BHI_ads on molybdenum (321) by r2SCAN+rVV10//rev-vdW-DF2 (remark: the same calculation in rev-vdW-DF2 missed its lab check) => formation energy referenced to gas-phase BH3, HI and H2 -3.39 eV
In-Ga-O in the amorphous phase (In:Ga at. ratio 1:1), O atom (bonded to 2 In and 1 Ga; 1.60 Å from the defect) at interstitial H (charge +1; as a hydroxyl; nearest metals Ga at 2.5 Å, Ga at 2.7 Å, In at 2.7 Å, In at 2.7 Å and Ga at 2.8 Å) by r2SCAN (remark: such values missed their lab check; a learned potential made the glass) => NQCC C_Q for ¹⁷O 2.96 MHz, asymmetry parameter of the nuclear quadrupole interaction 0.89
Si [Fd-3m], coherent twin boundary on (111), repeated every 34 Å by r2SCAN (remark: not checked against measurements; a shift away from the gap comes only from the repetition) => calculated bandgap narrowing -0.012 eV, valence band edge shift with respect to the perfect crystal 0.028 eV, E_CBM − E_CBM(perfect crystal) 0.040 eV
amorphous In-Ga-Zn oxide (In:Ga:Zn = 3:1:1), In atom (bonded to 5 O; to 6 O without the defect; 3.02 Å from the defect) at interstitial H (charge -1; as H on metal; nearest metals In at 1.8 Å, In at 2.2 Å, Ga at 2.9 Å, In at 3.0 Å and Zn at 3.7 Å) by HSE06 on r2SCAN geometries (remark: such values missed their lab check, which had only other elements; a learned potential made the glass; usually not the lowest form at this charge; includes a lasting rearrangement of the glass) => ¹¹⁵In quadrupolar coupling constant C_Q 220 MHz
reaction Mo(N(CH3)2)3N* + H* → Mo(N(CH3)2)2N* + HN(CH3)2* on Mo/N-terminated β-Mo2N(001) by r2SCAN+rVV10//rev-vdW-DF2 (remark: the same calculation in rev-vdW-DF2 missed its lab check) => E_act vs. separately adsorbed reactants 1.57 eV
amorphous HfO2 with 6.7 OH/nm², reaction O-H* + MoO2Cl2 → O-MoO2Cl* + HCl at a full inhibitor layer of ethanol (bound by EtOH + OH* → C2H5O* + H2O; 5.9 per nm²), 1.19 nm² cell, gas at 10 Pa by transition-state theory on optB88-vdW//r2SCAN+rVV10 (remark: not checked against measurements; a surface atom is drawn up, over an unknown barrier; from a constrained structure, not a true saddle; one patch of a glass that a learned potential made; the separated products may be too high; the true top may be higher; with estimated vibrations) => log10 of the site-normalized net reaction rate in s⁻¹ at 250 °C, with competing channels neglected -4.8, log10 of the site-normalized net reaction rate in s⁻¹ at 400 °C, with competing channels neglected -3.9, log10 of the site-normalized net reaction rate in s⁻¹ at 550 °C, with competing channels neglected -3.3
dissociation of an isolated MoO2HCl molecule into Mo(O)HCl and O⁻ upon capture of a free electron by PBE0-D3(BJ)//ωB97X-D3(BJ) (remark: not checked against measurements) => thermochemical threshold Eth(0 K) 4.70 eV
AlF3 adsorbate on Al-terminated γ-TiAl (110) by RPBE//rev-vdW-DF2 (remark: the same calculation in rev-vdW-DF2 missed its lab check on binding energies) => Gibbs adsorption energy within the harmonic approximation at 200 °C and 10 Pa -0.39 eV, Gibbs adsorption energy within the harmonic approximation at 300 °C and 10 Pa -0.14 eV, Gibbs adsorption energy within the harmonic approximation at 400 °C and 10 Pa 0.11 eV
additional copper atom in the amorphous Ge2As3Se5 matrix, charge +2, Fermi level at mid-gap, mean over cells' lowest sites by HSE06 on r2SCAN geometries (remark: not checked against measurements; a learned potential made the glass; the guest binds to a flaw of the glass in some cells; charge or spin leaves the guest in some cells) => solution energy relative to a free copper atom -2.15 eV
bare copper(111), acetone adsorbed, 0.88 nm² cell by RPBE//r2SCAN+rVV10 (remark: not checked against measurements) => energy change on adsorption of the intact molecule (negative if bound) 0.32 eV
beryllium–chromium neutral-atom pair in isolation, lowest electronic state found, positive if the Cr end is positive by scalar-relativistic r2SCAN => permanent dipole moment (PDM) at R = 0.7 Å 2.86 D, permanent dipole moment (PDM) at R = 0.8 Å 3.08 D, permanent dipole moment (PDM) at R = 0.9 Å 3.24 D, permanent dipole moment (PDM) at R = 1 Å 3.51 D, permanent dipole moment (PDM) at R = 1.1 Å 3.57 D, permanent dipole moment (PDM) at R = 1.2 Å 1.81 D
aqueous-phase silicon–nitrogen bond hydrolysis assisted by HF in silicon nitride modeled as the SiF3-NHSiH3 cluster, 3 further explicit waters, etchant at 1 mol/L, associative path by LC-ωPBE-D3(BJ)/SMD//B3LYP-D4 (remark: this method missed its lab check) => free energy of the pre-reaction complex with respect to the isolated reactants at 25 °C 29.9 kJ/mol, ΔG of the first intermediate (adduct) vs. separated reactants at 25 °C 21.5 kJ/mol, Gibbs free energy change from the isolated reactants to the second transition state (involving 4 H transfers) at 25 °C 22.4 kJ/mol, Gibbs free energy of the second intermediate (adduct) relative to the separated reactants at 25 °C -10.9 kJ/mol, ΔG(separated reactants → product complex) at 25 °C -38.5 kJ/mol
Ir(111), with a quarter layer of O in fcc hollows (2×2), surface Ir atom (bonded to 9 Ir, and to N of the adsorbate; 1.1 Å below the adsorbate-free surface's top heavy atom) beside reacted SiMe3(NMe2) (split into C4H12NSi (on Ir and O) and CH3 (on O)), coverage 0.98 per nm² by r2SCAN on r2SCAN+rVV10 geometries (remark: other products may be lower) => Bader effective charge of iridium in the ground state 0.08 e, q_Bader(Ir) with the core hole (hole charge included) -0.08 e
wurtzite GaN with Mg on 25% of the cation sites and Hf on 25% of the cation sites, stress-free, one quasi-random Ga24Mg12Hf12N48 cell by HSE06 (remark: not checked against measurements) => unit-cell edge length a 3.347 Å, cell length c 5.194 Å
amorphous indium gallium zinc oxide with an atomic ratio of In:Ga:Zn = 1:1:4, In atom (neighbours O at 2.04, 2.14, 2.15, 2.18 and 2.19 Å; nearest metal Zn at 3.13 Å), defect-free, quenched sample 3 by r2SCAN ΔSCF (remark: not checked against measurements; a learned potential made the glass) => In 3d chemical shift in binding energy, referenced to the average of all In sites in the defect-free film -0.22 eV
gas-phase dissociation NHEt → CH2=NH + CH3, parent molecule: ethylaminyl radical by r2SCAN-D4//ωB97X-D3(BJ) (remark: not checked against measurements) => BDE at 0 K 0.94 eV